First-principles data

We ran G0W0@r²SCAN on CaTaO4 [P-1, triclinic] and found that its computed Eg (G0W0) is 6.12 eV.
We ran G0W0@r²SCAN on ordered Sc0.5Al0.5N [Pna21, orthorhombic] and found that its computed Eg (G0W0) is 4.82 eV.
When BaCaPb [Pnma] is calculated with G0W0@r²SCAN, the computed Eg (G0W0) is 0.69 eV.
We ran G0W0@r²SCAN on HfSeS [P3m1] and found that its computed Eg (G0W0) is 1.82 eV.
We ran G0W0@r²SCAN on MgGa2SiN4 [I-42m, tetragonal] and found that its computed Eg (G0W0) is 4.66 eV.
When La2Zr3O9 [C2/m] is calculated with G0W0@r²SCAN, the computed Eg (G0W0) is 5.31 eV.
We ran G0W0@r²SCAN on Sn2O3 [R-3] and found that its computed Eg (G0W0) is 4.01 eV.
We ran G0W0@r²SCAN on chalcopyrite BeSiAs2 [I-42d] and found that its computed Eg (G0W0) is 1.92 eV.